DFT results

Ga4As2BrCl in Pm by LDA (remark: doubtful) => electron effective mass m* 0.27 m0